Simulation summary

Crystal & Space group & Theory & Result \\
\hline
Fd$\bar{3}$m Si(110) covered by R$\bar{3}$m Sr$_3$V$_2$O$_8$(0001), coincidence cell 3 & - & r2SCAN+rVV10 & ideal work of separation 0.287 J m-2; shortest nearest-neighbor distance across the interface 3.07 Å; interface dipole -1.06 eV \\
AlGeSe & R-3m & r2SCAN+rVV10 & atomic volume 24.2 Å³ per atom \\
F$\bar{4}$3m YNiSb(100)/I4$_1$/amd ThCl$_4$(001) heterojunction & - & r2SCAN+rVV10 with HSE06 band edges & valence-band offset (film minus the substrate) 4.58 eV; conduction-band offset (film minus the substrate) -0.0951 eV \\
Im-3m Ta(110) on I-43d Bi4Si3O12(110) & - & r2SCAN+rVV10 & shortest nearest-neighbor distance across the interface 2.08 Å; interface dipole 0.920 eV \\